First-principles data

Within r²SCAN+U+rVV10, Cs2GaTiCl6 in Immm is found to have a modulus of the gallium nuclear quadrupole coupling e²Qq/h of 1.52 MHz, a position of the highest-frequency peak in the gallium NQR spectrum of 0.761 MHz, an electric field gradient Vzz at Ti of 8.72 ×10²¹ V/m², a ηQ(Ti) of 0.09, a modulus of the titanium nuclear quadrupole coupling e²Qq/h of 52.1 MHz and a position of the highest-frequency peak in the titanium NQR spectrum of 11.1 MHz.

Within r2SCAN, Sc4BiSbN in Cmcm is found to have a magnetic moment per atom of 0.22 μB/atom.

When VO2 (P21/c) is measured, the band gap is 0.7 eV (300 K). rutile VO2 in P42/mnm was studied in GW (G0W0@HSE06), where its computed bandgap energy equals 1.57 eV.

Within r2SCAN, Sr4Au2N in I4/mmm is found to have a DOS at the Fermi level of 0.42 per eV per atom.

Within r2SCAN, Cs3Ag2PdF9 in P-3m1 is found to have a formation energy of -2.13 eV per atom.

Within r2SCAN, Co4IrS8 in C2/m is found to have a cohesive energy per atom with spin-orbit coupling (SOC) of 4.16 eV per atom.

Within HSE06, Cs2LaCeS4 in P-3m1 is found to have a computed bandgap energy of 2.92 eV.

Au2TiTe3 in C2/m was studied in HSE06, where its computed bandgap energy equals 0.41 eV.

(NH4)2SO4 in Pna21 was studied in HSE06, where its computed minimum vertical gap between the valence and conduction bands equals 7.26 eV and its computed Eg (with SOC) equals 7.26 eV.

NpTe2 in P4/nmm was studied in r²SCAN+rVV10, where its resistivity × MFP, worst axis equals 520 ×10⁻¹⁶ Ω m² and its transport spin polarization Pt equals -22 %.

scheelite-type rubidium metaperiodate was studied in r2SCAN, where its C16 equals -4.1 GPa.

Ca2Ni3AlGe4 in P-4m2 was studied in r2SCAN, where its real part of the dielectric function at 633 nm equals -2.9 and its imaginary dielectric function ε2(633 nm) equals 10.

Ho4Zn5Ge6 in Cmc21 was studied in r2SCAN, where its number of electrons in occupied 4p states per Ge atom equals 3.5 and its occupied Ge 4p band center relative to the Fermi level equals -3.15 eV.

Within r²SCAN+rVV10, SrSmCuSe3 in Cmcm is found to have a V/N of 24.8 Å3/atom.

Within r²SCAN+rVV10, Rb3Ca2NpS6 in C2/m is found to have a conduction-band density-of-states effective mass of 4.1 m_e, an effective density of states at the conduction band edge at 300 K of 2.1e+20 cm^-3, a splitting between the lowest CB and the next like-spin CB of 0.03 eV, an energy separation to the opposite-spin conduction band minimum of 0.91 eV, an effective mass of holes of 6.2 m_e and a density of states effective mass of holes of 4.6 m_e.

β-calcium tetraborate was studied in GW (G0W0@r²SCAN), where its computed minimum vertical gap between the valence and conduction bands equals 11.04 eV, its QP renormalization factor Z_VBM equals 0.82 and its quasi-particle pole strength at the conduction band bottom equals 0.86.

Within r2SCAN, La3Pd3Ag in C2/m is found to have a La 5d contribution to N(EF) in states per eV per La atom of 0.93, a La 4f contribution to N(EF) in states per eV per La atom of 0.083, a Pd 4d contribution to N(EF) in states per eV per Pd atom of 0.12 and an Ag 4d contribution to N(EF) in states per eV per Ag atom of 0.038.

CsBr2F7 in P21/c was studied in HSE06, where its computed bandgap energy equals 4.57 eV.

Within r2SCAN, Sc7Pd3 in P63mc is found to have a magnetic moment per atom of 0.27 μB/atom.

BiTa(P2O7)2 in P21/c was studied in r2SCAN, where its splitting of the top two valence bands equals 0.00 eV.

Within r²SCAN+rVV10, C15H14O2 in P-1 is found to have a formation energy of -0.16 eV per atom.

Within r²SCAN+U, RbFeCl3 in C2/c is found to have a K/μ of 4.31, a longitudinal acoustic velocity of 2.76 km s⁻¹, a vt of 1.16 km s⁻¹, an average sound velocity of 1.31 km s⁻¹, a Debye temperature of 132 K and a minimal lattice thermal conductivity (k_min) of 0.32 W/mK.

Within r²SCAN+rVV10, La2Al2I in P63/mmc is found to have an imaginary dielectric function ε2 (interband only) at 0.5 eV of 14, an imaginary dielectric function ε2 (interband only) at 0.75 eV of 15, an imaginary dielectric function ε2 (interband only) at 1 eV of 14, an imaginary dielectric function ε2 (interband only) at 1.25 eV of 21, an imaginary dielectric function ε2 (interband only) at 1.5 eV of 23 and an imaginary dielectric function ε2 (interband only) at 2 eV of 13.

YAg3Ni4O12 in Im-3 was studied in r²SCAN+U, where its Bader partial charge averaged over Ag sites equals 1.24 e, its Bader partial charge averaged over Y sites equals 2.29 e, its Bader partial charge averaged over Ni sites equals 1.48 e and its Bader partial charge averaged over O sites equals -0.99 e.